Computed values

compound	system	method	remark	net s spin on the atom (in its PAW sphere) [electrons]	net p spin on the atom (in its PAW sphere) [electrons]	net d spin on the atom (in its PAW sphere) [electrons]
InGaZnO₄ in the amorphous state	In atom (neighbours O at 2.16, 2.17, 2.19, 2.20, 2.29 and 2.33 Å; nearest metal Zn at 3.04 Å; 5.35 Å from the defect) at an O vacancy (charge +1; the missing O was bonded to 2 In and 1 Zn; nearest metals In at 1.9 Å, In at 1.9 Å, Zn at 2.9 Å, Zn at 3.4 Å and Ga at 3.6 Å)	LAK on r²SCAN geometries	a learned potential made the glass; this form is never the stable one in HSE06	0.001	0.000	0.000